wurtzite aluminum nitride [No. 186], complex formed by a sulfur-on-nitrogen substitution and a nitrogen vacancy (SN–VN), charge +1, spin 1/2, about C1 symmetry, nucleus: N with 4 Al at 1.87 to 1.89 Å, 4.52 Å from the atom with the most spin / HSE / a$_{iso}$(¹⁴N) 19.0 MHz / dipolar hyperfine coupling T of ¹⁴N (A∥ = A$_{iso}$ + 2T) 2.31 MHz / C$_{Q}$(¹⁴N) 0.06 MHz / Voronoi atomic spin population ρ 0.050 electrons / integrated s spin density inside the atomic PAW sphere 0.007 electrons / p contribution to the site's PAW-sphere spin magnetisation 0.029 electrons
wurtzite gallium nitride [No. 186], platinum-on-gallium substitution (PtGa), charge -1, spin 1, about C3v symmetry, nucleus: N with 3 Ga at 1.90 Å and 1 Pt at 2.09 Å, 2.09 Å from the atom with the most spin / r2SCAN on HSE06 geometries (remark: in a test radical the isotropic part was over 25% off the all-electron value) / a$_{iso}$(¹⁴N) 1.36 MHz / dipolar hyperfine coupling T of ¹⁴N (A∥ = A$_{iso}$ + 2T) -1.77 MHz